{"compound": "NaIrS2", "space_group": "P-3m1", "method": "HSE06 hybrid DFT", "CBM effective mass [m_e]": 0.39}
{"compound": "Au4Se4Br3F", "space_group": "P1", "method": "DFT (PBEsol)", "CBM effective mass [m_e]": 0.40}
{"compound": "Al6P5As", "space_group": "C222", "method": "LAK", "CBM effective mass [m_e]": 0.34}
{"compound": "BiInTe2", "space_group": "R3m", "method": "HSE06 hybrid DFT", "remark": "doubtful", "CBM effective mass [m_e]": 0.22}
{"compound": "NbTaAu5AgS8", "space_group": "P-4m2", "method": "r2SCAN meta-GGA", "CBM effective mass [m_e]": 0.28}
{"compound": "ordered MgGeP1.5Sb0.5", "space_group": "C2", "method": "PBEsol+D3", "CBM effective mass [m_e]": 0.16}
{"compound": "HfSnSi2O8", "space_group": "Cmm2", "method": "r2SCAN meta-GGA", "CBM effective mass [m_e]": 0.38}
{"compound": "LiKSO4", "space_group": "F-43m", "method": "DFT (PBEsol)", "CBM effective mass [m_e]": 0.64}
{"compound": "Mg2Si2P3Bi", "space_group": "C2", "method": "PBEsol+D3", "CBM effective mass [m_e]": 0.28}
{"compound": "ordered Hf0.6Zr0.4S1.2Se0.8", "space_group": "P3m1", "method": "HSE06+D3(BJ)", "CBM effective mass [m_e]": 0.65}
{"compound": "GaAlS3", "space_group": "R32", "method": "DFT-LDA", "CBM effective mass [m_e]": 0.44}
{"compound": "Sr2RbO6At", "space_group": "R-3", "method": "DFT (PBEsol)", "CBM effective mass [m_e]": 0.67}
{"compound": "Rb2CN2", "space_group": "C2/m", "method": "DFT (PBEsol)", "CBM effective mass [m_e]": 0.61}
{"compound": "Cs2PoI6", "space_group": "I4/m", "method": "MVS", "CBM effective mass [m_e]": 0.35}
{"compound": "GaAsO4", "space_group": "I4_1/amd", "method": "r2SCAN meta-GGA", "CBM effective mass [m_e]": 0.24}
{"compound": "MgAs2", "space_group": "Pna2_1", "method": "DFT-LDA", "CBM effective mass [m_e]": 0.47}